Computed values

We ran r²SCAN+rVV10 on Cu3PSeS3 (Pmn2_1) and found that its modulus of rigidity is 37 GPa and its Young's modulus of elasticity is 97 GPa.

We ran r2SCAN on Zr4NbSi4 (Pnma) and found that its modulus of rigidity is 92 GPa and its Young's modulus of elasticity is 230 GPa.